When a neutral Al vacancy (site 1 of 2) in AlH3 (Pnnm) (48-atom cell, H-rich) is calculated with DFT-PBE, the E$_{f}$ is 3.90 eV.
We ran DFT-r2SCAN on a neutral Sc vacancy (site 2 of 3) in ScInN2 (P3m1) (36-atom cell, from the pure elements) and found that its E$_{f}$ is 9.57 eV.
When V$_\text{Al}^{×}$ (site 2 of 3) in ScGaAl$_{6}$N$_{8}$ (C2/m) (48-atom cell, from the pure elements) is calculated with MACE-MPA-0+D3(BJ) (machine-learned potential), the E$_{f}$ is 5.88 eV.
We ran DFT-r2SCAN on V$_\text{Ag}^{×}$ in CsCl-type ScAg (32-atom cell, Sc-rich) and found that its E$_{f}$ is 0.91 eV.
We ran DFT-PBEsol on Al$_\text{Cu}^{×}$ in PtCuAl$_{3}$ (P3m1) (30-atom cell, from the pure elements) and found that its E$_{f}$ is 1.39 eV.
We ran SevenNet-l3i5 (machine-learned potential) on V$_\text{Ca}^{×}$ in CaPbF$_{4}$ (R$\bar{3}$m) (under -1% of biaxial strain in the (0001) plane ({111} on the underlying cubic axes), 24-atom cell, from the pure elements) and found that its E$_{f}$ is 10.21 eV.
When a neutral Ba vacancy in BaSrPI (R3m) (28-atom cell, from the pure elements) is calculated with DFT-PBE (remark: doubtful: it includes the strain energy of another functional's geometry), the E$_{f}$ is 4.37 eV.
When H$_\text{i}^{×}$ in Si$_{3}$Ge$_{3}$N$_{8}$ (R3) (28-atom cell, from the pure elements) is calculated with DFT-r2SCAN (remark: doubtful: it includes the strain energy of another functional's geometry), the E$_{f}$ is 3.02 eV.
When a neutral Zn vacancy (site 3 of 3) in HgZn3Se2Te2 (Pmm2) (32-atom cell, from the pure elements) is calculated with SCAN (remark: doubtful: it includes the strain energy of another functional's geometry), the E$_{f}$ is 2.53 eV.
We ran DFT (LDA) on V$_\text{O}^{×}$ in rutile-type IrO$_{2}$ (24-atom cell, Ir-rich) (remark: doubtful: it includes the strain energy of another functional's geometry) and found that its E$_{f}$ is 2.65 eV.
When Li$_\text{i}^{×}$ in Sb$_{2}$Te$_{3}$ (R$\bar{3}$m) (35-atom cell, Sb-rich) is calculated with PBE+D3(BJ) (remark: doubtful), the E$_{f}$ is -0.81 eV.
We ran DFT-PBEsol on a neutral Si vacancy (next to 5 Si and 5 W) in W2MoSi6 (C2/m) (27-atom cell, from the pure elements) and found that its E$_{f}$ is 3.08 eV.